Computed values

DFT (LDA) gives F6 Rh1 Sn1 in R-3, No. 148 a density of states within about 0.2 eV of the Fermi energy of 0.366 states/eV per atom.

DFT-r2SCAN predicts that C6 Cr1 Nb2 Ta3 in P3m1, No. 156 has an average volume per atom of 10.9 Å3/atom.